Simulation summary

PW91 run on Sr3In (Fm-3m) finished: electronic density of states near the Fermi level (within about 0.2 eV) = 0.707 states/eV per atom, Fermi velocity averaged over the Fermi surface = 3.849 10⁵ m/s
r²SCAN run on Sc6CoTe2 (P-62m) finished: electronic density of states near the Fermi level (within about 0.2 eV) = 1.122 states/eV per atom
SCAN run on LaRu3SiSb (P-6m2), [1-100] axis strained uniaxially by +1.6% finished: electronic density of states near the Fermi level (within about 0.2 eV) = 0.745 states/eV per atom
GGA-PBE run on PbZnSSe (Pmm2), on the lattice of PbCdSSe (remark: doubtful) finished: electronic density of states near the Fermi level (within about 0.2 eV) = 0.024 states/eV per atom